| formula | space group | theory | remark | result |
|---|---|---|---|---|
| Mo19FeSi40 | C222 | r2SCAN | - | modulus of elasticity in shear 168 GPa; Young's modulus (Y) 400 GPa |
| La2IrI2 (0001) | R-3m | r2SCAN | - | r²SCAN adsorption energy of H -0.42 eV; E_ads of CO (r2SCAN) -0.03 eV; r2SCAN adsorption energy of H relative to that of CO -0.40 eV |
| Li2BeMo2Si3N8 | P6_3/mmc | r²SCAN+rVV10 | - | computed bandgap energy 1.69 eV |
| Rb4HfO2(O2)2 | P2_12_12 | HSEsol | - | total magnetic moment per atom 0.00 Bohr magnetons per atom |
| Nd3Si6N11 | P2_1/c | r2SCAN | 4f moments left out | total magnetic moment per atom 0.00 Bohr magnetons per atom |
| NaLiMg2Sb2O8 | I-4 | r2SCAN | - | formation energy from the elements -2.10 eV/atom |
| OsSi2P4 | Cm | r2SCAN | - | ρ_calc 5.36 g/cm^3; signed distance to the hull of all other phases (positive above) 33 meV atom⁻¹; energy of cohesion 4.81 eV/atom |
| Mn2Fe2BAs2 | I4/m | r2SCAN | - | ρ_calc 7.20 g/cm^3; energy of cohesion 4.18 eV/atom; DOS at EF 0.345 per eV per atom |